Calculated properties

Task: estimate the r²SCAN+rVV10 result for CdMg2Se3 (Cc).
Answer: mean atomic volume 26.8 Å^3/atom

Q: What does r2SCAN give for the (0001) face of In2Ir3Zr2 (R3m)?
A: The γ_surf is 1.45 J/m².

Q: What does r2SCAN give for NbLa2KO6 (C2/m)?
A: The crystal density is 5.32 g/cm3, the formation energy with respect to competing phases is -32 meV/atom and the cohesion energy is 6.51 eV/atom.

Task: estimate the r2SCAN result for the (10-2) face of Ge2SeS (P2_1/m).
Answer: γ_surf 0.13 J/m²